DFT results

When the (11-20) surface plane of ordered ZnS0.75Se0.25 in P3m1 (3.8 Å slab) is calculated with DFT-PBEsol, the surface energy σ is 0.4 J m⁻².
We ran DFT-r2SCAN on the (010) surface plane of ordered Mg0.25Zn0.75O in Cm (4.9 Å slab) (remark: doubtful: it includes the strain energy of another functional's geometry) and found that its surface energy σ is 1.3 J m⁻².
We ran SevenNet-l3i5 (machine-learned potential) on the (111) surface plane of Al3Rh in Pm-3m (4.4 Å slab) and found that its surface energy σ is 0.9 J m⁻².
We ran DFT-PBEsol on the (100) surface of rutile SnO2 in P42/mnm (7.2 Å film) and found that its surface energy σ is 1.3 J m⁻².
We ran MEAM (force field) on the (010) surface plane of Cu2Pt in P21/m (4.1 Å slab) and found that its surface energy σ is 1.7 J m⁻².
We ran PET-MAD-S 1.6 (machine-learned potential) on the (110) surface plane of PbSe5Sn4 in I4/mmm (9.0 Å slab) and found that its surface energy σ is 0.3 J m⁻².
When the (010) surface of SnGeO4 in Cmmm (9.8 Å film) is calculated with PBE+D3(BJ) (remark: doubtful: it includes the strain energy of another functional's geometry), the surface energy σ is 1.3 J m⁻².
When the (010) surface plane of orthorhombic P2W (16.6 Å slab) is calculated with SevenNet-l3i5 (machine-learned potential), the surface energy σ is 0.8 J m⁻².
When the (110) surface plane of fcc Pt (5.6 Å slab) is calculated with DFT-PBE, the surface energy σ is 1.9 J m⁻². In experiments on Pt (Fm-3m), the mean surface energy is 2.28 J/m² (polycrystal).
We ran SevenNet-0 (machine-learned potential) on the (001) surface plane of theta-Al2O3 (16.4 Å slab) and found that its surface energy σ is 1.3 J m⁻². Experimentally, Al2O3 (phase not stated) has a mean surface energy of 0.905 J/m² (face).
When the (10-11) surface plane of Ba2P in R-3m (11.7 Å slab) is calculated with DFT-PBEsol, the surface energy σ is 0.4 J m⁻².
When the (11-20) surface plane of CNTaTi in R3m (6.1 Å slab) is calculated with DFT-PBE (remark: doubtful: it includes the strain energy of another functional's geometry), the surface energy σ is 3.1 J m⁻².